First-principles data

We ran transition-state theory with Eckart tunneling on PBE0-D3(BJ)//ωB97X-D3(BJ) on the gas-phase protolysis ReF6 + (CH3)3CNH2 → Re((CH3)3CNH)F5 + HF (remark: the same calculation in ωB97M-V missed its lab check on rates; strong spin-orbit coupling is left out) and found that its log₁₀ of the rate coefficient in cm³ molecule⁻¹ s⁻¹ at 100 °C in the high-pressure limit is -21.8, its log₁₀ of the rate coefficient in cm³ molecule⁻¹ s⁻¹ at 200 °C in the high-pressure limit is -20.5, its log₁₀ of the rate coefficient in cm³ molecule⁻¹ s⁻¹ at 300 °C in the high-pressure limit is -19.7 and its log₁₀ of the rate coefficient in cm³ molecule⁻¹ s⁻¹ at 400 °C in the high-pressure limit is -19.0.
We ran transition-state theory with Eckart tunneling on PW6B95-D3(BJ)//ωB97X-D3(BJ) on the abstraction reaction SiHCl3 + O → SiCl3 + OH in the gas phase and found that its log₁₀ of the rate coefficient in cm³ molecule⁻¹ s⁻¹ at 100 °C in the high-pressure limit is -11.4, its log₁₀ of the rate coefficient in cm³ molecule⁻¹ s⁻¹ at 200 °C in the high-pressure limit is -11.5, its log₁₀ of the rate coefficient in cm³ molecule⁻¹ s⁻¹ at 300 °C in the high-pressure limit is -11.5 and its log₁₀ of the rate coefficient in cm³ molecule⁻¹ s⁻¹ at 400 °C in the high-pressure limit is -11.5.
When the gas-phase protolysis Ga(C2H5)(OH)2 + H2O → Ga(OH)3 + C2H6 is calculated with transition-state theory with Eckart tunneling on CCSD(T)//ωB97X-D3(BJ) (remark: the same calculation in ωB97M-V missed its lab check on rates; its basis overbinds saddles with such heavy atoms, so the barrier is probably too low), the log₁₀ of the rate coefficient in cm³ molecule⁻¹ s⁻¹ at 100 °C in the high-pressure limit is -23.4, the log₁₀ of the rate coefficient in cm³ molecule⁻¹ s⁻¹ at 200 °C in the high-pressure limit is -21.4, the log₁₀ of the rate coefficient in cm³ molecule⁻¹ s⁻¹ at 300 °C in the high-pressure limit is -20.0 and the log₁₀ of the rate coefficient in cm³ molecule⁻¹ s⁻¹ at 400 °C in the high-pressure limit is -18.9.
We ran transition-state theory with Eckart tunneling on ωB97M-V//ωB97X-D3(BJ) on the gas-phase Ir(hfac)(CO)2 + SiH2Cl2 oxidative addition yielding Ir(SiH2Cl)(hfac)Cl(CO)2 (hfac: hexafluoroacetylacetonate) (remark: this method missed its lab check on rates; may be far slower at low pressure) and found that its log₁₀ of the rate coefficient in cm³ molecule⁻¹ s⁻¹ at 100 °C in the high-pressure limit is -27.5, its log₁₀ of the rate coefficient in cm³ molecule⁻¹ s⁻¹ at 200 °C in the high-pressure limit is -24.9, its log₁₀ of the rate coefficient in cm³ molecule⁻¹ s⁻¹ at 300 °C in the high-pressure limit is -23.2 and its log₁₀ of the rate coefficient in cm³ molecule⁻¹ s⁻¹ at 400 °C in the high-pressure limit is -22.0.
We ran transition-state theory with Eckart tunneling on PW6B95-D3(BJ)//ωB97X-D3(BJ) on HfI4 + GeH4 → HfHI3 + GeH3I (gas-phase ligand exchange) (remark: not checked against measurements) and found that its log₁₀ of the rate coefficient in cm³ molecule⁻¹ s⁻¹ at 100 °C in the high-pressure limit is -28.9, its log₁₀ of the rate coefficient in cm³ molecule⁻¹ s⁻¹ at 200 °C in the high-pressure limit is -25.6, its log₁₀ of the rate coefficient in cm³ molecule⁻¹ s⁻¹ at 300 °C in the high-pressure limit is -23.4 and its log₁₀ of the rate coefficient in cm³ molecule⁻¹ s⁻¹ at 400 °C in the high-pressure limit is -21.9.
When the gas-phase protolysis NbH3Cp2 + CH3OH → NbH2(CH3O)Cp2 + H2 is calculated with transition-state theory with Eckart tunneling on PW6B95-D3(BJ)//ωB97X-D3(BJ) (remark: the same calculation in ωB97M-V missed its lab check on rates), the log₁₀ of the rate coefficient in cm³ molecule⁻¹ s⁻¹ at 100 °C in the high-pressure limit is -33.7, the log₁₀ of the rate coefficient in cm³ molecule⁻¹ s⁻¹ at 200 °C in the high-pressure limit is -29.6, the log₁₀ of the rate coefficient in cm³ molecule⁻¹ s⁻¹ at 300 °C in the high-pressure limit is -26.9 and the log₁₀ of the rate coefficient in cm³ molecule⁻¹ s⁻¹ at 400 °C in the high-pressure limit is -24.9.
We ran transition-state theory with Eckart tunneling on PW6B95-D3(BJ)//ωB97X-D3(BJ) on the gas-phase conversion of Hf(CH3O)3(OH) to Hf(CH3O)2(OH)2 via protonolysis by H2O with release of CH3OH (remark: the same calculation in ωB97M-V missed its lab check on rates; overstated, as the saddle lies below the reactants) and found that its log₁₀ of the rate coefficient in cm³ molecule⁻¹ s⁻¹ at 100 °C in the high-pressure limit is -13.6, its log₁₀ of the rate coefficient in cm³ molecule⁻¹ s⁻¹ at 200 °C in the high-pressure limit is -13.6, its log₁₀ of the rate coefficient in cm³ molecule⁻¹ s⁻¹ at 300 °C in the high-pressure limit is -13.6 and its log₁₀ of the rate coefficient in cm³ molecule⁻¹ s⁻¹ at 400 °C in the high-pressure limit is -13.5.
We ran transition-state theory with Eckart tunneling on CCSD(T)//ωB97X-D3(BJ) on SiHCl3 + Ga(CH3)3 → SiHCl2CH3 + Ga(CH3)2Cl (gas-phase ligand exchange) (remark: not checked against measurements; its basis overbinds saddles with such heavy atoms, so the barrier is probably too low) and found that its log₁₀ of the rate coefficient in cm³ molecule⁻¹ s⁻¹ at 100 °C in the high-pressure limit is -29.7, its log₁₀ of the rate coefficient in cm³ molecule⁻¹ s⁻¹ at 200 °C in the high-pressure limit is -26.6, its log₁₀ of the rate coefficient in cm³ molecule⁻¹ s⁻¹ at 300 °C in the high-pressure limit is -24.6 and its log₁₀ of the rate coefficient in cm³ molecule⁻¹ s⁻¹ at 400 °C in the high-pressure limit is -23.1.
When the formation of IrH(Me-amd)(SiHCl2)(CO)2 from Ir(Me-amd)(CO)2 and SiH2Cl2 by gas-phase oxidative addition (Me-amd: N,N'-dimethylacetamidinate) is calculated with transition-state theory with Eckart tunneling on ωB97M-V//ωB97X-D3(BJ) (remark: this method missed its lab check on rates; may be far slower at low pressure), the log₁₀ of the rate coefficient in cm³ molecule⁻¹ s⁻¹ at 100 °C in the high-pressure limit is -19.5, the log₁₀ of the rate coefficient in cm³ molecule⁻¹ s⁻¹ at 200 °C in the high-pressure limit is -18.6, the log₁₀ of the rate coefficient in cm³ molecule⁻¹ s⁻¹ at 300 °C in the high-pressure limit is -18.1 and the log₁₀ of the rate coefficient in cm³ molecule⁻¹ s⁻¹ at 400 °C in the high-pressure limit is -17.7.
When the gas-phase ligand exchange VCl4 + Si2H6 → VHCl3 + SiH3SiH2Cl is calculated with transition-state theory with Eckart tunneling on ωB97M-V//ωB97X-D3(BJ) (remark: not checked against measurements), the log₁₀ of the rate coefficient in cm³ molecule⁻¹ s⁻¹ at 100 °C in the high-pressure limit is -28.4, the log₁₀ of the rate coefficient in cm³ molecule⁻¹ s⁻¹ at 200 °C in the high-pressure limit is -25.3, the log₁₀ of the rate coefficient in cm³ molecule⁻¹ s⁻¹ at 300 °C in the high-pressure limit is -23.3 and the log₁₀ of the rate coefficient in cm³ molecule⁻¹ s⁻¹ at 400 °C in the high-pressure limit is -21.8.
When the reaction SiH2I2(g) + Si2Cl6(g) → SiHI2SiCl3(g) + SiHCl3(g) is calculated with transition-state theory with Eckart tunneling on PBE0-D3(BJ)//ωB97X-D3(BJ) (remark: not checked against measurements), the log₁₀ of the rate coefficient in cm³ molecule⁻¹ s⁻¹ at 100 °C in the high-pressure limit is -50.6, the log₁₀ of the rate coefficient in cm³ molecule⁻¹ s⁻¹ at 200 °C in the high-pressure limit is -43.2, the log₁₀ of the rate coefficient in cm³ molecule⁻¹ s⁻¹ at 300 °C in the high-pressure limit is -38.4 and the log₁₀ of the rate coefficient in cm³ molecule⁻¹ s⁻¹ at 400 °C in the high-pressure limit is -35.1.
When the vapor-phase conversion of Ta(CH3)3Cl2 and NH2 into Ta(CH2)(CH3)2Cl2 and NH3 by an abstraction mechanism is calculated with transition-state theory with Eckart tunneling on PBE0-D3(BJ)//ωB97X-D3(BJ) (remark: not checked against measurements), the log₁₀ of the rate coefficient in cm³ molecule⁻¹ s⁻¹ at 100 °C in the high-pressure limit is -15.8, the log₁₀ of the rate coefficient in cm³ molecule⁻¹ s⁻¹ at 200 °C in the high-pressure limit is -15.3, the log₁₀ of the rate coefficient in cm³ molecule⁻¹ s⁻¹ at 300 °C in the high-pressure limit is -14.9 and the log₁₀ of the rate coefficient in cm³ molecule⁻¹ s⁻¹ at 400 °C in the high-pressure limit is -14.6.